First-principles data

compound; space group; case; method; remark; result
molybdenum (110) substrate carrying an adsorbed layer of atomic silicon; -; 1.12 nm² cell; RPBE//rev-vdW-DF2; -; "E_f per adsorbate at 0.9 nm⁻² (average, referenced to SiH4(g) and H2(g)) -0.89 eV; E_f per adsorbate at 2.7 nm⁻² (average, referenced to SiH4(g) and H2(g)) -0.94 eV; E_f per adsorbate at 5.3 nm⁻² (average, referenced to SiH4(g) and H2(g)) -0.88 eV; E_f per adsorbate at 8.0 nm⁻² (average, referenced to SiH4(g) and H2(g)) -0.79 eV; E_f per adsorbate at 10.7 nm⁻² (average, referenced to SiH4(g) and H2(g)) -0.76 eV; E_f per adsorbate at 14.3 nm⁻² (average, referenced to SiH4(g) and H2(g)) -0.67 eV"
orthorhombic Al2Ti; Cmmm; 0.2 at.% excess Al, with the a axis shorter than b; RPBE + transition-state theory with r2SCAN vibrations; "the same calculation in r2SCAN missed its lab check on diffusion in compounds; may not be converged with the cell's size; a lower path may exist"; "local Arrhenius slope −k_B ∂ln D/∂(1/T) at 300 °C for net-transport, non-tracer D of whole formula units along b 2.73 eV; log10 of the mass-transport (not tracer) diffusion coefficient of whole formula units in cm²/s at 100 °C along the b axis -40.8; log10 of the mass-transport (not tracer) diffusion coefficient of whole formula units in cm²/s at 300 °C along the b axis -28.0; log10 of the mass-transport (not tracer) diffusion coefficient of whole formula units in cm²/s at 400 °C along the b axis -24.4"
InGaZnO4 (R3m) with Ti on 11.1% of the In sites (1.4×10²¹ cm⁻³); -; crystal with Ga and Zn in separate layers, periodic array of neutral dopants, at the undoped r2SCAN lattice, no spin-orbit coupling; r2SCAN; "not checked against measurements; its carriers are neither clearly free nor bound"; "mean energy of the lowest minority-spin Ti d level in the conduction band (above the valence band edge) 3.74 eV; bottom of the lowest minority-spin Ti d level in the conduction band (above the valence band edge) 3.61 eV; top of the lowest minority-spin Ti d level in the conduction band (above the valence band edge) 3.85 eV; filling of the lowest minority-spin Ti d level in the conduction band 0.0 %; share on Ti of the lowest minority-spin Ti d level in the conduction band 75 %"
polar orthorhombic ZrO2 (space group Pca2_1) with 12.5% of the cations replaced by Al and 6.25% of the anions replaced by F; -; stress-free, one quasi-random Zr28Al4O60F4 cell; r2SCAN; "the polar phase is strongly distorted; a more distorted form of the stress-free polar phase is lower; linear only in small fields"; "orientationally averaged static dielectric constant, clamped cell 30.4; static k value along the long a-axis at fixed strain 19.0; static dielectric constant along b at fixed strain 30.5; static dielectric constant along the polar c axis at fixed strain 41.7"
gaseous GeOI; -; name: iodooxogermanium; ωB97M-V//ωB97X-D3(BJ); "not checked against measurements; spin-contaminated"; vertical ionization energy 9.65 eV
gas-phase dissociative ionization e⁻ + GaMe2Cl → GaMeCl + CH3⁺ + 2 e⁻; -; -; ωB97M-V//ωB97X-D3(BJ); not checked against measurements; thermodynamic energy threshold E_thr at 0 K 12.93 eV
the reaction Ru(CH2CHCHCH2)(PhEt)* → Ru(CH2CHCHCH2)* + PhEt* on Ru(0001); -; PhEt: ethylbenzene; RPBE//rev-vdW-DF2; -; "E_a from the adsorbed reactant 0.08 eV; transition-state energy referenced to the vapor-phase reactant -0.32 eV"
F diffusion toward the bulk at the Si-terminated (111) surface of C54 TiSi2; -; axes a < b < c, the most weakly bound atom of an adsorbed layer of 4.4 F atoms/nm² (3 per cell), with the others left on the surface, from its most stable site on the surface to that up to 2.15 Å deep; rev-vdW-DF2 + harmonic transition-state theory; "not checked against measurements; the clean surface is partly reconstructed; metastable, as a structure with another adatom moved lies lower; a lower route may have been missed; the saddle leads to a state with another adatom moved"; "lg(k/s⁻¹) at 200 °C -17.2; lg(k/s⁻¹) at 300 °C -12.1; lg(k/s⁻¹) at 400 °C -8.6"